rhombohedral CaTiTa3V2Co2Ru4Sb7 in R3m, temperature: 300 / Boltzmann equation in r2SCAN / isotropic average of the lattice thermal conductivity tensor at 300 K (Boltzmann transport, r2SCAN meta-GGA): 6.89 W/(m K) / 300 K lattice thermal conductivity (LTC) in the lowest-κ direction from r2SCAN Boltzmann transport calculations: 2.76 W/(m K) / ratio of maximum to minimum directional lattice thermal conductivity at 300 K from the Boltzmann transport equation with the r2SCAN functional: 3.24 / mean ratio of phonon line width to phonon frequency at 300 K (DFT-BTE, r2SCAN): 0.62 % / ratio of coherence conductivity κ_c to total lattice thermal conductivity κ_L at 300 K (BTE with the r2SCAN functional): 2.62 %